Crystal	Case	Method	Remark	Result
O_i near the a-Al2O3/a-SiO2 interface	d = 4.7 Å from interface 1 (a-Al2O3 side), Al_2O_1 neighbour shell at q = +1, Al_3 at q = -2, EF = EV of a-Al2O3, O2 molecule reservoir	HISS	one site in one model; includes a wider rearrangement of the stack; not converged with the cell's size; not checked against measurements	defect formation energy in charge state -1 3.50 eV
gaseous IrO(C2H4)(acac)	acac: acetylacetonate	PBE0-D3(BJ)//ωB97X-D3(BJ)	the singlet is spin-contaminated, so the true gap may be twice this; strong spin-orbit coupling is left out	singlet energy relative to the triplet 30.4 kJ mol⁻¹